Simulation summary

According to HSE06, Sr substituting for Ca in CaPtAs (P-6m2) (25% Sr) has a near-Fermi-level density of states (DOS, window half-width ≈ 0.4 eV) of 0.362 states/eV per atom.

At the r2SCAN level, V3CoGaSe8 (R3m, No. 160) (remark: doubtful: the average over energy may be far from the value at the Fermi level itself, and can even change the other way) shows a near-Fermi-level density of states (DOS, window half-width ≈ 0.4 eV) of 0.321 states/eV per atom and a spin polarization near E_F of 46.10 %.

According to PBEsol, neutral aluminum on the titanium site in TiW2Al5 (P4/mmm, No. 123) (calculated in a cell of 32 atoms) has a near-Fermi-level density of states (DOS, window half-width ≈ 0.4 eV) of 0.577 states/eV per atom.

According to PBEsol, CaYZn10 (Pmmm, No. 47) has a near-Fermi-level density of states (DOS, window half-width ≈ 0.4 eV) of 0.322 states/eV per atom.

According to PBEsol, Sb substituting for N in In4NP2As (Pmm2) (1 in 4) has a near-Fermi-level density of states (DOS, window half-width ≈ 0.4 eV) of 0.075 states/eV per atom.

At the r2SCAN level, a neutral O vacancy (next to 2 Sn) in Ba4CaSn3O12 (Im-3m) (40-atom cell) shows a near-Fermi-level density of states (DOS, window half-width ≈ 0.4 eV) of 0.635 states/eV per atom.

According to r2SCAN+rVV10, CoVS3 (P2_1/m, No. 11) has a near-Fermi-level density of states (DOS, window half-width ≈ 0.4 eV) of 0.451 states/eV per atom.

At the mBEEF level, HfMn4Al (F-43m, No. 216) shows a near-Fermi-level density of states (DOS, window half-width ≈ 0.4 eV) of 0.831 states/eV per atom and a spin polarization near E_F of 16.46 %.

According to PBEsol, a neutral Pd vacancy (site 4 of 4) in Y2TiPd9 (P4/mmm) (24-atom cell) has a near-Fermi-level density of states (DOS, window half-width ≈ 0.4 eV) of 0.412 states/eV per atom.

According to HSE06, a neutral vacancy on the palladium sublattice in PdAu (C2/m, No. 12) (calculated in a cell of 36 atoms) has a near-Fermi-level density of states (DOS, window half-width ≈ 0.4 eV) of 0.452 states/eV per atom.

According to r2SCAN+SOC, N substituting for C in LuB2C (Pbam) (1 in 8) has a near-Fermi-level density of states (DOS, window half-width ≈ 0.4 eV) of 0.180 states/eV per atom.

According to PBEsol, substitutional silver on the ruthenium site in L12 NbRu3 (substituted fraction x = 1/24) has a near-Fermi-level density of states (DOS, window half-width ≈ 0.4 eV) of 1.028 states/eV per atom.